{"compound": "monoclinic AlGaAsSb", "space_group": "No. 8", "system": "substitutional Cd impurity at the Ga site (next to 2 As and 2 Sb), on 1 of 8 sublattice sites", "method": "DFT (PBE)", "energy of substitution [eV]": 0.6}
{"compound": "monoclinic Ge2SiC3(010) surface", "space_group": "No. 8", "system": "6.4 Å thin film", "method": "DFT (PBE)", "nearest-neighbor distance averaged over all atoms [angstrom]": 1.717, "slab thickness between the outermost nuclei [angstrom]": 5.560, "shortest interatomic distance d_min [angstrom]": 1.308}
{"compound": "FeCoPtNi", "space_group": "P4mm", "method": "r2SCAN meta-GGA", "near-Fermi-level density of states (DOS, window half-width ≈ 0.2 eV) [states/eV per atom]": 0.693, "average vF [10⁵ m/s]": 3.903, "near-EF spin polarization [%]": -58.82, "largest local magnetic moment (spin contribution) [μ_B]": 2.953}
{"compound": "hexagonal Ga2InN3", "space_group": "No. 193", "method": "HSE06@PBE", "calculated bandgap [eV]": 1.8}
{"compound": "LiF", "method": "HSE06@PBE", "calculated max. energy gap near EF [eV]": 11.55, "calculated ε(lowest unoccupied) − ε(highest occupied) [eV]": 11.55, "lab value": "band gap 13.6 eV (NaCl structure)"}
{"compound": "Sc8YGaN10", "space_group": "P2/m", "method": "PET-MAD-S 1.6 (machine-learned potential)", "B0 [GPa]": 194}
{"compound": "In2Ga2SbP3", "space_group": "Cmm2", "method": "DFT (PBE)", "polycrystalline longitudinal elastic wave velocity vl [km/s]": 4.630, "polycrystalline transverse sound velocity [km/s]": 2.636, "Debye temperature from elastic constants [K]": 295.2}
{"compound": "BaSrBiCl", "space_group": "P4/mmm", "system": "(110) surface, 13.2 Å film", "method": "r2SCAN meta-GGA", "surface energy σ [J/m^2]": 0.3}
{"compound": "monoclinic B3N2As", "space_group": "No. 12", "method": "optB88-vdW", "near-Fermi-level density of states (DOS, window half-width ≈ 0.4 eV) [states/eV per atom]": 0.114}
{"compound": "KPd2O3", "space_group": "R-3m", "system": "Ba substituting for K, 1 in 8", "method": "r2SCAN+D3(BJ)-ATM", "net spin magnetic moment per cell [μ_B]": 1, "largest local magnetic moment (spin contribution) [μ_B]": 0.503}
{"compound": "trigonal CdGeI6", "space_group": "No. 149", "system": "2D sheet, 3-layer stack", "method": "r2SCAN+D3(BJ)", "ionization potential [eV]": 6.3}
{"compound": "hexagonal TlScS2", "space_group": "No. 194", "method": "DFT (PBEsol)", "formation energy [eV atom⁻¹]": -1.4}
{"compound": "orthorhombic NiHfSi2(100) surface", "space_group": "No. 31", "system": "3.8 Å thin film", "method": "DFT (PBEsol)", "nearest-neighbor distance averaged over all atoms [angstrom]": 2.385, "slab thickness between the outermost nuclei [angstrom]": 2.299, "shortest interatomic distance d_min [angstrom]": 2.277}
{"compound": "cubic Cs2TeCl6(111) surface", "space_group": "No. 225", "system": "5.8 Å thin film", "method": "DFT-LDA", "ionization potential [eV]": 6.2}
{"compound": "Fe", "system": "(001) film, about 13 Å thick, with Mo for the outermost Fe", "method": "DFT (PBE)", "near-Fermi-level density of states (DOS, window half-width ≈ 0.2 eV) [states/eV per atom]": 1.007, "near-EF spin polarization [%]": 19.89, "largest local magnetic moment (spin contribution) [μ_B]": 2.413}
{"compound": "monoclinic Bi4SeS3I4", "space_group": "No. 6", "method": "PET-MAD-S 1.6 (machine-learned potential)", "modulus of rigidity (Hill average) [GPa]": 7.40, "polycrystalline Young's modulus (Hill) [GPa]": 19.01, "maximum zone-centre phonon frequency ω_max of the modelled cell [cm-1]": 294.2, "Hill-averaged Poisson ratio": 0.285, "polycrystalline longitudinal elastic wave velocity vl [km/s]": 1.969, "polycrystalline transverse sound velocity [km/s]": 1.080}
{"compound": "monoclinic GeSi2O6", "space_group": "No. 5", "system": "neutral vacant Ge site, supercell size: 36 atoms, reference: pure elements", "method": "MACE-MPA-0 (machine-learned potential)", "ΔEf [eV]": 12.4}
{"compound": "trigonal SnGeSe4", "space_group": "No. 164", "system": "substitutional Ga impurity at the Sn site, on 1 of 4 sublattice sites", "method": "PBE+D3(BJ)", "unit-cell edge length a [angstrom]": 3.733, "unit-cell edge length c [angstrom]": 11.29, "average of the 6 shortest interatomic distances from the doping site [angstrom]": 2.612, "ΔV/V (per-atom volumes) [%]": -3.749}
{"compound": "quartz-type GeO2(0001) surface", "system": "5.8 Å thin film", "method": "PBE0@PBE", "calculated bandgap [eV]": 4.5, "lab value": "bulk GeO2 (hexagonal, quartz type, P3121): band gap 6.6 eV"}
{"compound": "tetragonal Ge4Si", "space_group": "No. 119", "system": "neutral vacant Ge site (site 1 of 5), supercell size: 50 atoms", "method": "r2SCAN meta-GGA", "calculated max. energy gap near EF [eV]": 0.249, "calculated ε(lowest unoccupied) − ε(highest occupied) [eV]": 0.000, "lab value": "undoped Ge0.8Si0.2 (alloy, Fd-3m): band gap 0.86 eV (single crystal)"}
{"compound": "Mo3SeS5", "system": "2D sheet", "method": "PW91", "remark": "doubtful", "E_vac − E_CBM [eV]": 4.4}
{"compound": "TiNiSi2", "space_group": "Pmmn", "system": "(100) surface, 3.8 Å film", "method": "DFT (PBE)", "near-Fermi-level density of states (DOS, window half-width ≈ 0.2 eV) [states/eV per atom]": 0.748}
{"compound": "monoclinic Na2PS3(110) surface", "space_group": "No. 12", "system": "16.7 Å thin film", "method": "DFT (PBE)", "E_vac − E_CBM [eV]": 2.2}
{"compound": "Rh", "system": "substitutional Ag atom, on 1 of 27 sublattice sites", "method": "DFT (PBEsol)", "energy of substitution [eV]": 1.2}